According to transition-state theory on optB88-vdW//r2SCAN+rVV10, the reaction MoCl5 → MoCl4* + Cl* on a-HfO2 surface covered with fluorine at 6.7 atoms/nm² (1.19 nm² periodic slab, gas held at 10 Pa) (remark: r2SCAN+rVV10 missed its lab check on sticking probabilities; a lower path may exist; one patch of a glass that a learned potential made; the product can fall back, so it assumes a further step that takes 1 s; the slab has a lower form) has a log10 of the site-normalized net reaction rate in s⁻¹ at 150 °C, with competing channels neglected of 4.1, a log10 of the site-normalized net reaction rate in s⁻¹ at 250 °C, with competing channels neglected of 3.8, a log10 of the site-normalized net reaction rate in s⁻¹ at 350 °C, with competing channels neglected of 2.0 and a log10 of the site-normalized net reaction rate in s⁻¹ at 450 °C, with competing channels neglected of -0.1.